{"compound": "ZrMgN2", "space_group": "R-3m", "system": "at 10 GPa", "method": "r²SCAN", "remark": "without LO-TO splitting", "highest phonon wavenumber at q = 0 (without LO–TO splitting) [cm⁻¹]": 675}
{"compound": "PdGa2F6", "space_group": "Fm-3m", "method": "r²SCAN", "lowest q = 0 optical phonon frequency ν_opt (minus sign if imaginary) [cm⁻¹]": -44.57, "orientationally averaged electronic relative permittivity ε_r,∞": 3.314, "static refractive index n(0) averaged over directions": 1.821, "birefringence Δn (n_e − n_o)": 0.000}